rev-vdW-DF2 run on decomposition of surface-bound MoCl4 to surface-bound MoCl3 and Cl on Mo(110) with 10.7 coadsorbed H atoms per nm², surface cell area 1.12 nm² (remark: this method missed its lab check on clean surfaces' barriers) finished: transition-state energy relative to the gas-phase reactant = -4.20 eV, transition-state energy relative to that on the clean surface, both referenced to the gas phase = 1.38 eV